{"compound": "ZrPd5Ga", "space_group": "P4/mmm", "method": "rMS-RPBEl", "remark": "doubtful: it includes the strain energy of another functional's geometry", "formation energy [eV/atom]": -0.76}
{"compound": "Sr2Cu2ZnO2S2", "space_group": "I4/mmm", "method": "DFT (PBEsol)", "formation energy [eV/atom]": -1.52}
{"compound": "trigonal InBPSb", "space_group": "P3m1", "method": "hybrid DFT (HSE06)", "formation energy [eV/atom]": 0.08}
{"compound": "AlB4NP4", "space_group": "R3m", "method": "MACE-MPA-0 (machine-learned potential)", "formation energy [eV/atom]": -0.14}
{"compound": "monoclinic CuMgAlSe3", "space_group": "Cm", "method": "SevenNet-l3i5 (machine-learned potential)", "formation energy [eV/atom]": -0.82}
{"compound": "trigonal TiV3Pb2Ge2", "space_group": "P3m1", "method": "r²SCAN+rVV10", "formation energy [eV/atom]": 0.06}
{"compound": "orthorhombic Cd2HgSeTe2", "space_group": "Imm2", "method": "DFT (r2SCAN)", "formation energy [eV/atom]": -0.33}
{"compound": "trigonal NaHf2Cl6", "space_group": "P-31m", "method": "SCAN", "remark": "doubtful: it includes the strain energy of another functional's geometry", "formation energy [eV/atom]": -1.74}
{"compound": "Zr2MnIr2CoAl2", "space_group": "P-4m2", "method": "DFT (r2SCAN)", "remark": "doubtful", "formation energy [eV/atom]": -0.77}
{"compound": "trigonal YFeI", "space_group": "P-3m1", "method": "DFT (LDA)", "remark": "doubtful: it includes the strain energy of another functional's geometry", "formation energy [eV/atom]": -1.02}
{"compound": "rhombohedral Sc4CoAu2Ga", "space_group": "R-3m", "method": "DFT (r2SCAN)", "formation energy [eV/atom]": -0.63}
{"compound": "orthorhombic Nb4Ni3Rh", "space_group": "Pmmm", "method": "DFT (r2SCAN)", "formation energy [eV/atom]": -0.22}